{"compound": "amorphous indium zinc oxide with an atomic In:Zn ratio of 1:3", "system": "O atom (bonded to 1 In and 3 Zn at 1.92 to 2.16 Å), defect-free, quenched sample 6", "method": "LAK on r²SCAN geometries", "remark": "such values missed their lab check; a learned potential made the glass; the sign means little, as η is near 1", "¹⁷O C_Q [MHz]": -2.35}
{"compound": "cubic InP", "space_group": "F4̄3m", "system": "phosphorus–magnesium defect pair (P(In)–Mg(In)), charge +1", "method": "r²SCAN", "remark": "such values missed their lab check, which had only other elements; one k-point can split like atoms by about 0.3 eV", "defect-induced change in the 2p binding energy of one phosphorus atom 1.3 Å from the center of the defect (initial-state model, relative to the perfect crystal) [eV]": 0.78, "defect-induced change in the 2p binding energy of one phosphorus atom 2.1 Å from the center of the defect (initial-state model, relative to the perfect crystal) [eV]": 3.36, "mean initial-state P 2p binding energy shift of 2 atoms at 3.0 Å from the defect centre, relative to the pristine crystal [eV]": 1.10, "mean initial-state P 2p binding energy shift of 2 atoms at 3.3 Å from the defect centre, relative to the pristine crystal [eV]": -0.29, "mean initial-state In 3d binding energy shift of 2 atoms at 3.5 Å from the defect centre, relative to the pristine crystal [eV]": 0.36, "mean initial-state In 3d binding energy shift of 2 atoms at 3.6 Å from the defect centre, relative to the pristine crystal [eV]": 0.42}
{"compound": "non-passivated (112̄0) surface of 4H-SiC", "system": "Si atom (bonded to 3 C and Cl) of intact adsorbed SiMe3Cl, coverage 0.93 per nm²", "method": "PBEsol ΔSCF on r²SCAN+rVV10 geometries", "remark": "its lab check passed, but had no case like this; at best metastable, as a reacted form is lower; less sure, as electrons probably drifted into a level that the hole pulls down", "BE(Si 2p3/2) relative to E_vac of the surface prior to adsorption (single-line experimental calibration) [eV]": 107.04, "Si 2p3/2 CLS relative to the substrate component [eV]": 1.47}
{"compound": "amorphous In-Ga-Zn oxide (In:Ga:Zn = 1:3:2)", "system": "O atom (bonded to 1 In, 1 Ga and 1 Zn; 3.28 Å from the defect) at an O vacancy (charge +2; the missing O was bonded to 1 In, 1 Ga and 2 Zn; nearest metals Ga at 1.9 Å, Zn at 2.3 Å, Zn at 2.3 Å, In at 2.8 Å and Zn at 3.4 Å)", "method": "HSE06 on r²SCAN geometries", "remark": "such values missed their lab check; a learned potential made the glass", "¹⁷O C_Q [MHz]": 5.32}